Q: What does PBEsol give for Al_{Si} in diamond cubic silicon (charge -1)?
A: The nearest-neighbor Al–Si distance (4 Si atoms) is 2.41 Å and the longitudinal force constant ΦL(Al–Si) for the 4 Si atoms nearest to Al is 7.5 eV/Å².

Q: What does PBEsol give for Al on C's site in 3C-SiC [F-43m] (charge +1, 2 unpaired electrons) (remark: rough, as its electronic state depends on the k-points)?
A: The nearest-neighbor Al–Si distance (3 Si atoms) is 2.24 Å and the separation between aluminum and its 4th closest neighboring silicon atom is 2.26 Å.